When HfCl4 adsorbed on a full inhibitor layer of acetic acid (bound by AcOH + OH* → C2H3O2* + H2O; 3.9 per nm²) on amorphous Ta2O5 surface bearing 4.7 OH groups per nm² (A = 1.27 nm² per cell) is calculated with r2SCAN+rVV10 (remark: one patch of a glass that a learned potential made; the slab has a lower form), the closest approach of the molecule's Hf to any inhibitor O atom is 2.11 Å, the height of the precursor's Hf relative to the undisturbed layer's topmost non-H atom is -0.9 Å and the Bader net charge of the adsorbate is -0.10 e.
When tetrakis(dimethylamido)hafnium adsorbed on a full inhibitor layer of CF3COOH (bound by CF3COOH + OH* → C2O2F3* + H2O; 3.4 per nm²) on amorphous SiO2 surface bearing 4.1 OH groups per nm² (A = 1.45 nm² per cell) is calculated with r2SCAN+rVV10 (remark: one patch of a glass that a learned potential made; the slab has a lower form), the closest approach of the molecule's Hf to any inhibitor O atom is 2.62 Å, the height of the precursor's Hf relative to the undisturbed layer's topmost non-H atom is 0.1 Å and the Bader net charge of the adsorbate is 0.11 e.
We ran r2SCAN+rVV10 on tetrakis(dimethylamido)hafnium adsorbed on a full inhibitor layer of HCOOH (bound by HCOOH → CHO2* + ½ H2; 6.7 per nm²), less one molecule per cell, on pristine Cu(111) (A = 1.48 nm² per cell) (remark: the inhibitors move aside, over an unknown barrier) and found that its closest approach of the molecule's Hf to any inhibitor O atom is 2.19 Å, its height of the precursor's Hf relative to the undisturbed layer's topmost non-H atom is 2.5 Å and its Bader net charge of the adsorbate is 0.78 e.
We ran r2SCAN+rVV10 on HfCl4 adsorbed on a full inhibitor layer of acetylacetone (enol) (bound by Hacac + NH2* → C5H7O2* + NH3; 3.4 per nm²) on amorphous Si3N4 with surface densities of 4.3 NH2 and 4.3 NH per nm² (A = 1.16 nm² per cell) (remark: one patch of a glass that a learned potential made; the slab has a lower form) and found that its closest approach of the molecule's Hf to any inhibitor O atom is 2.10 Å, its height of the precursor's Hf relative to the undisturbed layer's topmost non-H atom is 1.9 Å and its Bader net charge of the adsorbate is -0.10 e.
When HfCl4 adsorbed on a full inhibitor layer of trimethoxy(propyl)silane (bound by Si(nPr)(OMe)3 + H* → SiC5H13O2* + CH4O; 2.0 per nm²) on amorphous TiO2 surface bearing 4.1 OH groups per nm² (A = 1.46 nm² per cell) is calculated with r2SCAN+rVV10 (remark: it binds more strongly between the inhibitors; one patch of a glass that a learned potential made), the closest approach of the molecule's Hf to any inhibitor O atom is 2.27 Å, the height of the precursor's Hf relative to the undisturbed layer's topmost non-H atom is -0.1 Å and the Bader net charge of the adsorbate is -0.11 e.